First-principles data

Q: What does PET-OMat-S (machine-learned potential) give for the (001) surface of TaW2 (C2/m) (18.2 Å film)?
A: The surface energy is 3.3 J/m².

Task: estimate the r²SCAN+D3(BJ)-ATM result for the (001) surface of LaAu (Pnma) (11.8 Å film) (remark: doubtful: it includes the strain energy of another functional's geometry).
Answer: surface energy 1.2 J/m²

Q: What does PET-OMat-S (machine-learned potential) give for the (1 0 0) Z-phase TaCrN surface (6.0 Å thick layer)?
A: The surface energy is 2.9 J/m².

Q: What does HISS give for the (1 0 0) Cd3SnSe4 surface (I-42m) (6.2 Å thick layer) (remark: doubtful: it includes the strain energy of another functional's geometry)?
A: The surface energy is 0.5 J/m².

Q: What does r²SCAN+SOC give for the (0 1 0) La2CuSn6 surface (Amm2) (8.9 Å thick layer)?
A: The surface energy is 0.8 J/m².

Q: What does PET-OMat-S (machine-learned potential) give for the (110) surface of Fe5PtPd4 (P4/mmm) (7.6 Å film)?
A: The surface energy is 1.9 J/m².

Q: What does GGA-PBEsol give for the (100) surface of Gd2CoAl4Ge2 (I4/mmm) (4.1 Å film)?
A: The surface energy is 1.6 J/m².

Task: estimate the HSE result for the (0001) Sc4Pd2Al surface (R-3m) (22.0 Å thick layer) (remark: doubtful: it includes the strain energy of another functional's geometry).
Answer: surface energy 1.0 J/m²

Q: What does HSEsol give for the (100) surface of Zr2IrPtSi2 (Pmn21) (7.8 Å film) (remark: doubtful: it includes the strain energy of another functional's geometry)?
A: The surface energy is 2.8 J/m².

Q: What does optB88-vdW give for the (11-20) Ta4ZnGaC2 surface (P-6m2) (6.2 Å thick layer) (remark: doubtful: it includes the strain energy of another functional's geometry)?
A: The surface energy is 2.8 J/m².

Task: estimate the HSE result for the (1 1 0) TiVAl2 surface (P4/mmm) (7.7 Å thick layer) (remark: doubtful: it includes the strain energy of another functional's geometry).
Answer: surface energy 1.9 J/m²

Q: What does EAM (force field) give for the (1 1 0) Ti2MoPd surface (Fm-3m) (6.6 Å thick layer)?
A: The surface energy is 1.5 J/m².

Q: What does PET-OMat-S (machine-learned potential) give for the (0 0 1) Fe3PdNi6 surface (P2_1/m) (8.2 Å thick layer)?
A: The surface energy is 2.0 J/m².

Task: estimate the BEEF-vdW result for the (1 1 0) AgCu5 surface (Amm2) (6.7 Å thick layer) (remark: doubtful: it includes the strain energy of another functional's geometry).
Answer: surface energy 1.2 J/m²

Task: estimate the r²SCAN result for the (0 0 1) FePSe surface (P2_1/c) (5.3 Å thick layer).
Answer: surface energy 0.8 J/m²

Q: What does PET-OMat-S (machine-learned potential) give for the (110) surface of CrB-type HfAl (Cmcm) (9.3 Å film)?
A: The surface energy is 1.9 J/m².

Q: What does r²SCAN give for the (311) surface of Pu3Ga (Pm-3m) (6.7 Å film) (remark: not the ground state)?
A: The surface energy is 1.3 J/m².

Q: What does MACE-MPA-0 (machine-learned potential) give for the (110) surface of RuZn4 (I4/m) (8.8 Å film)?
A: The surface energy is 0.9 J/m².

Task: estimate the HSE result for the (1 0 0) Cs2TiBr5I surface (I4mm) (15.3 Å thick layer).
Answer: surface energy 0.1 J/m²

Task: estimate the GGA-PBEsol result for the (11-20) CaAlAsO surface (P6_3mc) (5.8 Å thick layer).
Answer: surface energy 0.9 J/m²

Task: estimate the HISS result for the (10-10) surface of ScCuGe (P-62m) (5.6 Å film) (remark: doubtful: it includes the strain energy of another functional's geometry).
Answer: surface energy 1.9 J/m²

Task: estimate the LDA result for the (1 0 0) SnTe5 surface (P2/m) (5.5 Å thick layer) (remark: doubtful: it includes the strain energy of another functional's geometry).
Answer: surface energy 0.4 J/m²

Task: estimate the GGA-PBEsol result for the (0 1 0) PdIrTe3 surface (Cmc2_1) (10.4 Å thick layer).
Answer: surface energy 0.7 J/m²

Q: What does MACE-MPA-0 (machine-learned potential) give for a (0 0 1)-oriented surface of TiAs (titanium arsenide) (P2_13) (12.5 Å thick layer)?
A: The surface energy is 1.1 J/m².